DFT results

Ga2 In1 O6 Sc1 in No. 164 by GW (G0W0 from PBE) => theoretical energy band gap 3.64 eV
ZnSiN2 in P3m1, -1% uniaxial strain along [0001] by GW (G0W0 from PBE) => theoretical energy band gap 1.78 eV
Nb5 Si3 in No. 140, biaxial ε∥ = +3%, (001) plane by SCAN => theoretical energy band gap 0.00 eV; vs experiment: unstrained Nb5 Si3 (I4/mcm): band gap = 0 eV (metallic, no gap)
B1 Fe1 Pd1 in No. 46, keeping the FeCoB lattice by DFT (PBEsol) => theoretical energy band gap 0.00 eV
Mn5Si3 in P63/mcm, -1.5% biaxial strain in the (0001) plane by DFT (r2SCAN) => theoretical energy band gap 0.00 eV; vs experiment: unstrained Mn5Si3 (P63/mcm): band gap = 0 eV (metallic, no gap)
calcite-type VBO3, biaxial ε∥ = +1.2%, (0001) plane by DFT (PBE) => theoretical energy band gap 0.00 eV
ordered Hf0.5Ti0.5Ge in No. 11, keeping the HfTiSi2 lattice by DFT (PBE) => theoretical energy band gap 0.00 eV
Ba1 Ga1 In2 Na1 P4 in No. 111, ε_[001] = -4.5%, uniaxial by DFT (r2SCAN) => theoretical energy band gap 0.00 eV